Simulation summary

* C6H8N2O2 [P21/c], at 8 GPa: r2SCAN+D3(BJ) lowest optical phonon at the zone centre (negative if imaginary) 87.30 cm⁻¹
* CaHgAl4Ge2 [R-3m, no. 166]: PET-OMat-S (machine-learned potential) lowest optical phonon at the zone centre (negative if imaginary) 33.07 cm⁻¹
* RbZn4As3 [P4/mmm]: PBEsol (remark: doubtful: differences from other cells or methods may come from unequal k-meshes, smearings or other settings) lowest optical phonon at the zone centre (negative if imaginary) 10.91 cm⁻¹
* MnGa2Al6 [P-62m]: PET-OMat-S (machine-learned potential) lowest optical phonon at the zone centre (negative if imaginary) 70.37 cm⁻¹
* carbon disulfide [P4_2/mnm, no. 136]: HSE06+D3 lowest optical phonon at the zone centre (negative if imaginary) 37.08 cm⁻¹
* wurtzite InN [P63mc], +1.5% biaxial strain in the (0001) plane: r²SCAN lowest optical phonon at the zone centre (negative if imaginary) 89.84 cm⁻¹
* Li3ScAs2 [P-3m1, no. 164]: HSE06 lowest optical phonon at the zone centre (negative if imaginary) 136.2 cm⁻¹
* TaNbCo2 [P2_1/m, no. 11]: MACE-MPA-0 (machine-learned potential) lowest optical phonon at the zone centre (negative if imaginary) 47.12 cm⁻¹
* C6H3F5O3Se [P-1, no. 2], at 1 GPa: rVV10 lowest optical phonon at the zone centre (negative if imaginary) 21.04 cm⁻¹
* LaTaN2O [P4mm, no. 99]: LDA lowest optical phonon at the zone centre (negative if imaginary) 95.08 cm⁻¹
* Mg2CuAl [P6_3/mmc, no. 194]: EAM (force field) lowest optical phonon at the zone centre (negative if imaginary) 32.20 cm⁻¹
* Co5Ni2Ge4 [P3m1, no. 156]: MACE-MPA-0 (machine-learned potential) lowest optical phonon at the zone centre (negative if imaginary) 69.48 cm⁻¹